{"compound": "monoclinic ZrO2(-111) hydroxylated to 4.5 bridging OH/nm²", "system": "reaction O-H* + Zr(MeCp)2Me(OMe) → O-Zr(MeCp)2Me* + MeOH (first ligand exchange), cell area 1.33 nm²", "method": "RPBE//r²SCAN+rVV10", "remark": "not checked against measurements", "overall reaction energy ΔE (isolated reactants → isolated products) [eV]": 0.61, "ΔE_rxn from separated reactants to products still adsorbed on the surface [eV]": 1.28, "ΔE_des (gaseous product) [eV]": -0.67}
{"compound": "H2 on a fluorinated bixbyite In2O3(111) slab with 3.4 F in bridging sites per nm²", "system": "coverage 0.56 × 10¹⁴ cm⁻², molecular state", "method": "ωB97M-V//r²SCAN+rVV10", "remark": "not checked against measurements", "E_ads (negative for stable adsorption) [eV]": -0.16}
{"compound": "silicon vacancy close to the Si(001)/Al2O3 interface", "system": "Si side of interface 1 (upper Si(001) face adjoining Al2O3), depth 4.6 Å, site with 4 Si neighbors", "method": "r2SCAN meta-GGA", "remark": "one site in one model; shallow levels aren't counted; the defect moves or rebonds away from this site; a nearby site is lower; a lower state of another sort isn't counted; includes a wider rearrangement of the stack", "q(EF = E_VBM), Si [e]": 0.00, "stable charge state with the Fermi level at the conduction band minimum of Si [e]": -2}
{"compound": "MgO", "space_group": "Fm-3m", "system": "N on O's site next to a vacancy of Mg, charge 0, spin 1/2, about Cs symmetry, nucleus: Mg with 5 O at 2.01 to 2.09 Å, 2.82 Å from the atom with the most spin", "method": "DD-PBE0 on HSE06 geometries", "remark": "this charge is never the stable one", "e²qQ/h for ²⁵Mg [MHz]": 9.73, "spin density integrated over the atom's Voronoi cell [electrons]": 0.007}